Simulation summary

r²SCAN+rVV10 predicts that a short-circuited Mo(110)/wurtzite Al0.67Sc0.33N(0001)/Mo(110) capacitor (8 cation planes thick, ordered alloy with zigzag chains of the rarer cation, bcc Mo strained to fit the film, abrupt single-domain model, with Ta in place of the metal of the electrode's first plane at its top interface, polarized away from the top interface, at the interface that the polarization points toward) (remark: not checked against measurements) has an areal density of contacts from the film's Sc to the electrode's Mo of 18.1 per nm², a shortest length of contacts from the film's Sc to the electrode's Mo of 2.77 Å and a mean length of contacts from the film's Sc to the electrode's Mo of 3.48 Å.